Task: estimate the BEEF-vdW result for a neutral Nd vacancy in Ni2NdB2C (I4/mmm) (supercell of 30 atoms) (remark: doubtful: the cells may be in different spin or electronic states, so their differences needn't come from the stated change).
Answer: density of states within about 0.4 eV of the Fermi level 0.784 states/eV per atom and spin polarisation near the Fermi level 63.32 %

Q: What does DFT (LDA) give for ScNiAl4 (P21/m)?
A: The density of states within about 0.4 eV of the Fermi level is 0.338 states/eV per atom.

Q: What does DFT-r2SCAN give for Cu substituting for Al in V2AlC MAX phase (P63/mmc) (25% Cu)?
A: The density of states within about 0.4 eV of the Fermi level is 0.559 states/eV per atom.

Q: What does DFT-r2SCAN give for substitutional La on the Ba site in Al4Ga3Ba (P4/mmm) (1-in-4 replacement)?
A: The density of states within about 0.4 eV of the Fermi level is 0.261 states/eV per atom.

Q: What does HISS give for Se substituting for P in Y8ZnP3Te4 (R-3m) (1 in 6)?
A: The density of states within about 0.4 eV of the Fermi level is 0.318 states/eV per atom.

Q: What does DFT-HSE06 give for rock-salt CdTe (Fm-3m)?
A: The density of states within about 0.4 eV of the Fermi level is 0.380 states/eV per atom.

Q: What does DFT-PBEsol give for V2Ta4C3 (P3m1)?
A: The density of states within about 0.4 eV of the Fermi level is 0.430 states/eV per atom.

Task: estimate the DFT-HSE06 result for substitutional Mo on the Cr site in L12 Ni3Cr (Pm-3m) (1-in-8 replacement).
Answer: density of states within about 0.4 eV of the Fermi level 0.402 states/eV per atom, spin polarisation near the Fermi level 18.07 %, net spin moment of the cell 37.81 μB and largest spin moment on one atom 3.322 μB

Q: What does revTPSS give for AlWNb4 (C2/m)?
A: The density of states within about 0.4 eV of the Fermi level is 0.957 states/eV per atom.

Task: estimate the DFT-r2SCAN result for a neutral Ti vacancy (site 2 of 3) in AlCu2Ti (P4mm) (supercell of 48 atoms).
Answer: density of states within about 0.4 eV of the Fermi level 0.560 states/eV per atom

Q: What does r²SCAN+D3(BJ) give for a neutral Ti vacancy in TiKS2 (R3m) (supercell of 28 atoms)?
A: The density of states within about 0.4 eV of the Fermi level is 0.385 states/eV per atom.

Task: estimate the DFT-r2SCAN result for substitutional In on the Al site (site 3 of 4) in Al7Ti3 (P-1) (1-in-21 replacement).
Answer: density of states within about 0.4 eV of the Fermi level 0.441 states/eV per atom